crystal & system & method & remark & electron affinity (from the bulk band edge, mean of both faces) [eV] \\
\hline
6-cation-layer CeO2(100) slab (fluorite, Fm-3m) in vacuum & at +2% biaxial strain, bare & HSE06 on r²SCAN+rVV10 geometries & not checked against measurements; the k-mesh can miss a band edge & 4.83 \\